HSE06 predicts that Zn₃RaO₄ (P3₁21, trigonal) has a calculated direct band gap of 2.83 eV and a calculated band gap with SOC of 2.73 eV.